crystal	space group	case	method	theoretical Eg (direct) [eV]
BaMgW2O8	No. 119	-	HSE06 hybrid DFT	5.641
CsAgTe	No. 187	-	vdW-DF3-opt2	0.542
CsHF	No. 12	+1.5% uniaxial strain along [100], other dimensions held	CAM-B3LYP	10.43
Ga3AlN3P	No. 160	+2% biaxial strain in the (0001) plane, other dimensions held	HLE17	0.546
Fe4TiSi3	No. 123	-	MS2	0.561
NaH3N3C3O3Cl	No. 160	-0.75% biaxial strain in the (0001) plane	HSE06 hybrid DFT	6.467
KLaF4	No. 123	-	RS-DDH	11.77
CdAlBiS	R3m	on the lattice of CdAlSbS	HSE06 hybrid DFT	0.303
lithium niobite (LiNbO2)	-	-	TASK	1.958
Al2Se2Te	No. 109	-1.5% uniaxial strain along [100]	DFT (PBEsol)	2.345
Li3Cl2At	No. 44	+2.4% biaxial strain in the (001) plane	HISS	4.742
tetragonal CHN	I4mm	at 4.5 GPa	DFT-LDA	5.046